At the DFT (r2SCAN) level, La2YTaO7 [Cmmm] (remark: doubtful) shows an electron effective mass of 0.96 m_0.
According to DFT (PBEsol), α-V2O5 (under biaxial strain of -0.5% in the (100) plane) has an electron effective mass of 2.67 m_0.
At the DFT (PBEsol) level, ordered Mg0.5Zn0.5O [P3m1] shows an electron effective mass of 0.25 m_0.
According to PW91, AlGa4P4As [Imm2] (under biaxial strain of +1.6% in the (001) plane) has an electron effective mass of 0.31 m_0.
At the DFT (PBE) level, Cd2SeSO8 [Pm] shows an electron effective mass of 0.40 m_0.
According to DFT (r2SCAN), SiGe [R-3m] (+0.5% uniaxial strain along [0001]) has an electron effective mass of 0.22 m_0.
According to DFT (PBEsol), BiAgCs2Br6 double perovskite has an electron effective mass of 0.28 m_0.
At the MS2 level, SnC [F-43m] (at the lattice parameters of TiC) shows an electron effective mass of 0.31 m_0.
At the DFT (PBE) level, brookite (TiO2) shows an electron effective mass of 1.82 m_0. Measurements on TiO2 (anatase, I41/amd) find an electron mass of 1 m_e (single crystal).
According to DFT (PBE), Ga2Zn3O6 [R3m] (+1.5% shear, axes [11-20] and [1-100]) has an electron effective mass of 0.17 m_0.
At the DFT (r2SCAN) level, Cd3S2Se [P31m] shows an electron effective mass of 0.14 m_0.
At the BLYP level, ordered Cd0.5Zn0.5Te [P3m1] shows an electron effective mass of 0.04 m_0.
According to DFT (PBEsol), α-HGaO2 ([010] axis strained by +1.5%, remaining dimensions unchanged) has an electron effective mass of 0.29 m_0.
At the rSCAN level, TaLaO4 [P4/mmm] (at the lattice parameters of LuTaO4) shows an electron effective mass of 0.75 m_0.
According to DFT (r2SCAN), AlGa3InP5 [R3m] (+2.25% biaxial strain parallel to (0001), zero out-of-plane strain) has an electron effective mass of 0.18 m_0.
At the DFT (LDA) level, FeKSe2 [C2/c] (+1.5% biaxial strain parallel to (001), zero out-of-plane strain) (remark: doubtful) shows an electron effective mass of 2.45 m_0.